Calculated properties

PaAuBa2Te5 (Cmc21) by r2SCAN+rVV10 => Ba 5p PDOS per atom integrated over occupied states 6.0, barycentre of the filled part of the Ba 5p band referenced to the valence band edge Ev -13.41 eV, Au 5d PDOS per atom integrated over occupied states 9.7, barycentre of the filled part of the Au 5d band referenced to the valence band edge Ev -4.19 eV, Pa 6d PDOS per atom integrated over occupied states 2.9, Pa 5f PDOS per atom integrated over occupied states 1.7
lithium metahafnate (C2/c) by r2SCAN => Hf 5d PDOS per atom integrated over occupied states 1.8, barycentre of the filled part of the Hf 5d band referenced to the valence band edge Ev -2.93 eV, O 2p PDOS per atom integrated over occupied states 5.1, barycentre of the filled part of the O 2p band referenced to the valence band edge Ev -1.82 eV
CsPN2 (C2/c) by r2SCAN => Cs 5p PDOS per atom integrated over occupied states 6.0, barycentre of the filled part of the Cs 5p band referenced to the valence band edge Ev -8.32 eV, P 3p PDOS per atom integrated over occupied states 1.3, barycentre of the filled part of the P 3p band referenced to the valence band edge Ev -5.86 eV, N 2p PDOS per atom integrated over occupied states 4.4, barycentre of the filled part of the N 2p band referenced to the valence band edge Ev -3.29 eV
KNaPbF6 (P-31c) by r2SCAN => F 2p PDOS per atom integrated over occupied states 5.6, barycentre of the filled part of the F 2p band referenced to the valence band edge Ev -0.68 eV
La6P3OS2 (C2/m) by r2SCAN+rVV10 => O 2p PDOS per atom integrated over occupied states 4.9, barycentre of the filled part of the O 2p band referenced to the Fermi energy -4.31 eV, S 3p PDOS per atom integrated over occupied states 4.5, barycentre of the filled part of the S 3p band referenced to the Fermi energy -4.47 eV
CrTmO4 (I4122) by r2SCAN+U => Tm 5d PDOS per atom integrated over occupied states 1.1, barycentre of the filled part of the Tm 5d band referenced to the valence band edge Ev -4.72 eV, Cr 3d PDOS per atom integrated over occupied states 3.9, barycentre of the filled part of the Cr 3d band referenced to the valence band edge Ev -4.97 eV, O 2p PDOS per atom integrated over occupied states 4.8, barycentre of the filled part of the O 2p band referenced to the valence band edge Ev -4.10 eV
Mn5TiP6O24 (P1) by r2SCAN+U => O 2p PDOS per atom integrated over occupied states 5.1, barycentre of the filled part of the O 2p band referenced to the valence band edge Ev -3.79 eV
Mn4YLa3Si4 (P4mm) by r2SCAN => La 5d PDOS per atom integrated over occupied states 2.3, barycentre of the filled part of the La 5d band referenced to the Fermi energy -2.05 eV, La 4f PDOS per atom integrated over occupied states 0.2, barycentre of the filled part of the La 4f band referenced to the Fermi energy -1.63 eV, Y 4d PDOS per atom integrated over occupied states 2.0, barycentre of the filled part of the Y 4d band referenced to the Fermi energy -2.14 eV
Fe4La3CaO12 (Pm) by r2SCAN+U => La 5d PDOS per atom integrated over occupied states 1.2, barycentre of the filled part of the La 5d band referenced to the Fermi energy -3.32 eV, La 4f PDOS per atom integrated over occupied states 0.2, barycentre of the filled part of the La 4f band referenced to the Fermi energy -2.41 eV, Fe 3d PDOS per atom integrated over occupied states 5.6, barycentre of the filled part of the Fe 3d band referenced to the Fermi energy -5.92 eV
ZnPdZr2 (P4/mmm) by r2SCAN => Zr 4d PDOS per atom integrated over occupied states 3.2, barycentre of the filled part of the Zr 4d band referenced to the Fermi energy -2.09 eV, Pd 4d PDOS per atom integrated over occupied states 9.2, barycentre of the filled part of the Pd 4d band referenced to the Fermi energy -3.87 eV, Zn 3d PDOS per atom integrated over occupied states 9.9, barycentre of the filled part of the Zn 3d band referenced to the Fermi energy -7.45 eV
Ag14CuGe (Amm2) by r2SCAN => Ge 4p PDOS per atom integrated over occupied states 3.2, barycentre of the filled part of the Ge 4p band referenced to the Fermi energy -3.43 eV
TiSn7O16 (Immm) by r2SCAN => Ti 3d PDOS per atom integrated over occupied states 1.9, barycentre of the filled part of the Ti 3d band referenced to the valence band edge Ev -3.23 eV, Sn 5s PDOS per atom integrated over occupied states 0.6, barycentre of the filled part of the Sn 5s band referenced to the valence band edge Ev -6.70 eV, Sn 5p PDOS per atom integrated over occupied states 0.9, barycentre of the filled part of the Sn 5p band referenced to the valence band edge Ev -4.00 eV
CrV5(PO4)6 (P1) by r2SCAN+U => Cr 3d PDOS per atom integrated over occupied states 4.0, barycentre of the filled part of the Cr 3d band referenced to the valence band edge Ev -3.29 eV, V 3d PDOS per atom integrated over occupied states 3.0, barycentre of the filled part of the V 3d band referenced to the valence band edge Ev -2.79 eV, P 3p PDOS per atom integrated over occupied states 1.0, barycentre of the filled part of the P 3p band referenced to the valence band edge Ev -6.94 eV
AlInYLa (F-43m) by r2SCAN => La 5d PDOS per atom integrated over occupied states 2.4, barycentre of the filled part of the La 5d band referenced to the Fermi energy -2.10 eV, La 4f PDOS per atom integrated over occupied states 0.2, barycentre of the filled part of the La 4f band referenced to the Fermi energy -1.08 eV, Y 4d PDOS per atom integrated over occupied states 1.9, barycentre of the filled part of the Y 4d band referenced to the Fermi energy -1.82 eV
RuLa3Ge (Pm) by r2SCAN => La 5d PDOS per atom integrated over occupied states 2.1, barycentre of the filled part of the La 5d band referenced to the Fermi energy -2.04 eV, La 4f PDOS per atom integrated over occupied states 0.2, barycentre of the filled part of the La 4f band referenced to the Fermi energy -1.75 eV, Ru 4d PDOS per atom integrated over occupied states 7.3, barycentre of the filled part of the Ru 4d band referenced to the Fermi energy -2.53 eV
La3RhAg (Pnma) by r2SCAN => La 5d PDOS per atom integrated over occupied states 2.2, barycentre of the filled part of the La 5d band referenced to the Fermi energy -1.67 eV, La 4f PDOS per atom integrated over occupied states 0.2, barycentre of the filled part of the La 4f band referenced to the Fermi energy -1.93 eV, Rh 4d PDOS per atom integrated over occupied states 8.2, barycentre of the filled part of the Rh 4d band referenced to the Fermi energy -2.86 eV
BiIn7Rb2 (P-4m2) by r2SCAN => Bi 6s PDOS per atom integrated over occupied states 1.7, barycentre of the filled part of the Bi 6s band referenced to the Fermi energy -10.93 eV, Bi 6p PDOS per atom integrated over occupied states 3.2, barycentre of the filled part of the Bi 6p band referenced to the Fermi energy -2.87 eV
PaIn2LiTe4 (P2/m) by r2SCAN+rVV10 => In 5s PDOS per atom integrated over occupied states 1.8, barycentre of the filled part of the In 5s band referenced to the Fermi energy -3.70 eV, In 5p PDOS per atom integrated over occupied states 1.2, Pa 6d PDOS per atom integrated over occupied states 2.9, Pa 5f PDOS per atom integrated over occupied states 1.7, barycentre of the filled part of the Pa 5f band referenced to the Fermi energy -1.53 eV
sodium tricyanomelaminate trihydrate (P-62c) by r2SCAN+rVV10 => H 1s PDOS per atom integrated over occupied states 0.4, barycentre of the filled part of the H 1s band referenced to the valence band edge Ev -7.08 eV
Ni6GeB2 (Immm) by r2SCAN => Ni 3d PDOS per atom integrated over occupied states 8.8, barycentre of the filled part of the Ni 3d band referenced to the Fermi energy -2.32 eV, Ge 4s PDOS per atom integrated over occupied states 1.4, barycentre of the filled part of the Ge 4s band referenced to the Fermi energy -10.40 eV, Ge 4p PDOS per atom integrated over occupied states 3.1, barycentre of the filled part of the Ge 4p band referenced to the Fermi energy -5.18 eV
NbHfC2 (R-3m) by r2SCAN => Hf 5d PDOS per atom integrated over occupied states 2.8, Nb 4d PDOS per atom integrated over occupied states 3.8, C 2p PDOS per atom integrated over occupied states 3.3, barycentre of the filled part of the C 2p band referenced to the Fermi energy -3.90 eV
Ca3Rh4Ga2 (C2/m) by r2SCAN => Rh 4d PDOS per atom integrated over occupied states 8.6, barycentre of the filled part of the Rh 4d band referenced to the Fermi energy -2.13 eV, Ga 4s PDOS per atom integrated over occupied states 1.3, barycentre of the filled part of the Ga 4s band referenced to the Fermi energy -6.74 eV, Ga 4p PDOS per atom integrated over occupied states 2.3, barycentre of the filled part of the Ga 4p band referenced to the Fermi energy -2.86 eV
In2Eu (P63/mmc) by r2SCAN => Eu 5d PDOS per atom integrated over occupied states 1.6, barycentre of the filled part of the Eu 5d band referenced to the Fermi energy -2.79 eV, Eu 4f PDOS per atom integrated over occupied states 6.9, barycentre of the filled part of the Eu 4f band referenced to the Fermi energy -0.37 eV, In 5s PDOS per atom integrated over occupied states 1.0, barycentre of the filled part of the In 5s band referenced to the Fermi energy -6.00 eV
Cr8GaCu3Se16 (R3m) by r2SCAN => Cu 3d PDOS per atom integrated over occupied states 9.7, barycentre of the filled part of the Cu 3d band referenced to the Fermi energy -2.10 eV, Ga 4s PDOS per atom integrated over occupied states 1.1, barycentre of the filled part of the Ga 4s band referenced to the Fermi energy -7.98 eV, Ga 4p PDOS per atom integrated over occupied states 1.7, Cr 3d PDOS per atom integrated over occupied states 4.7